First-principles data

With PET-MAD-S 1.6+D3(BJ) (machine-learned potential), we obtain for a neutral Te vacancy in trigonal Te in P3221 (under +1.6% of biaxial strain in the (0001) plane, 27-atom cell, from the pure elements) a defect formation enthalpy ΔH_f of 1.02 eV. Measurements on Te (P3121) find a vacancy formation energy of 0.8 eV (single crystal, approximate, from quenched-in acceptor concentration attributed to vacancies, quenching). With PET-OMAD-S (machine-learned potential), we obtain for a neutral Si vacancy in LaPt3Si in Pm (30-atom cell, from the pure elements) a defect formation enthalpy ΔH_f of 2.74 eV. With PBEsol, we obtain for the neutral Si_Ti defect in monoclinic TiSiN₂O in #9 (40-atom supercell, referenced to the pure elements) a defect formation enthalpy ΔH_f of 0.52 eV. Calculations on the neutral V_P defect in monoclinic LiPSe₂ in #9 (+2.4% biaxial strain in the (100) plane of the ordered structure, 32-atom supercell, referenced to the pure elements) with SevenNet-0 (machine-learned potential) yield a defect formation enthalpy ΔH_f of 0.53 eV. Calculations on the neutral Cu_As defect in lautite (CuAsS) (24-atom supercell, referenced to the pure elements) with PET-MAD-S 1.6 (machine-learned potential) yield a defect formation enthalpy ΔH_f of 0.70 eV. Calculations on the neutral Sbᵢ defect in trigonal Ga₃AsSb₂ in #156 (24-atom supercell, referenced to the pure elements) with PBEsol (remark: doubtful: it includes the strain energy of another functional's geometry) yield a defect formation enthalpy ΔH_f of 2.71 eV. With PBEsol+D3(BJ), we obtain for the neutral Ga_P defect (site 2 of 6) in trigonal Ga₅AlP₆ in #156 (36-atom supercell, referenced to the pure elements) (remark: doubtful: it includes the strain energy of another functional's geometry) a defect formation enthalpy ΔH_f of 2.29 eV. With r2SCAN+D4, we obtain for the neutral V_Zn defect (site 1 of 2) in orthorhombic ordered Mg₀.₂₅Zn₀.₇₅F₂ in #71 (36-atom supercell, referenced to the pure elements) (remark: doubtful: it includes the strain energy of another functional's geometry) a defect formation enthalpy ΔH_f of 9.05 eV. With PBE, we obtain for a neutral Cu vacancy in CuBS2 in I-42d (32-atom cell, from the pure elements) (remark: doubtful: it includes the strain energy of another functional's geometry) a defect formation enthalpy ΔH_f of 0.30 eV. Calculations on a neutral Sb vacancy in SrZn2Sb2 in P-3m1 (30-atom cell, from the pure elements) with r2SCAN (remark: doubtful: it includes the strain energy of another functional's geometry) yield a defect formation enthalpy ΔH_f of 2.49 eV. Calculations on the neutral Liᵢ defect in rhombohedral ordered Mg₀.₅Zn₀.₅O in #166 (28-atom supercell, referenced to the pure elements) with MACE-MPA-0+D3(BJ) (machine-learned potential) yield a defect formation enthalpy ΔH_f of 1.48 eV. With PBE, we obtain for the neutral V_Ga defect in rhombohedral AlGaO₃ in #161 (40-atom supercell, referenced to the pure elements) a defect formation enthalpy ΔH_f of 8.44 eV. With PBE, we obtain for the neutral Seᵢ defect in ZnSe (Se-rich limit, 32-atom supercell) a defect formation enthalpy ΔH_f of 2.32 eV. Calculations on the neutral V_B defect in w-BN in #186 (B-rich chemical potentials, 36 atoms per supercell, biaxial ε_∥ = +1.5% in (0001)) with PBEsol yield a defect formation enthalpy ΔH_f of 7.99 eV. With PBE, we obtain for the neutral Asᵢ defect in orthorhombic ordered Ga₀.₇₅Al₀.₂₅As in #38 (32-atom supercell, referenced to the pure elements) (remark: doubtful: it includes the strain energy of another functional's geometry) a defect formation enthalpy ΔH_f of 3.64 eV. Calculations on the neutral V_La defect in rock salt LaSb (Sb-rich limit, 32-atom supercell) with r2SCAN yield a defect formation enthalpy ΔH_f of 3.14 eV. Calculations on the neutral V_Si defect in B20 CoSi in #198 (Si-rich limit, 32-atom supercell) with MACE-MPA-0 (machine-learned potential) yield a defect formation enthalpy ΔH_f of 1.86 eV. Calculations on the neutral Vac_N defect (next to 3 Nb and 3 V) in hexagonal Nb₂VN₃ in #187 (24-atom supercell, referenced to the pure elements) with PBE yield a defect formation enthalpy ΔH_f of 3.97 eV. Calculations on the neutral V_Ti defect (next to 12 Co and 4 Ti) in tetragonal Ti₃NbCo₈ in #115 (24-atom supercell, referenced to the pure elements) with rev-vdW-DF2 (remark: doubtful: it includes the strain energy of another functional's geometry) yield a defect formation enthalpy ΔH_f of 2.91 eV. Calculations on the neutral V_Sr defect (next to 1 S and 5 Se) in tetragonal ordered SrSe₀.₅S₀.₅ in #129 (32-atom supercell, referenced to the pure elements) with PBE yield a defect formation enthalpy ΔH_f of 6.56 eV. Calculations on the neutral V_Zn defect in B1 ZnO (Zn-rich limit, 32-atom supercell) with PBEsol (remark: doubtful) yield a defect formation enthalpy ΔH_f of 3.78 eV. Calculations on a neutral S vacancy (site 1 of 2) in HfS2 in P63mc (24-atom cell, Hf-rich) with PET-OMat-S (machine-learned potential) (remark: doubtful: it includes the strain energy of another functional's geometry) yield a defect formation enthalpy ΔH_f of 1.11 eV. With PBE, we obtain for a neutral Sc-on-Al antisite in ScAlN2 in P4/mmm (32-atom cell, from the pure elements) (remark: doubtful: it includes the strain energy of another functional's geometry) a defect formation enthalpy ΔH_f of -1.95 eV. Calculations on the neutral V_Ta defect (site 2 of 3) in monoclinic SrTaNO₂ in #12 (40-atom supercell, referenced to the pure elements) with PBEsol yield a defect formation enthalpy ΔH_f of 14.49 eV.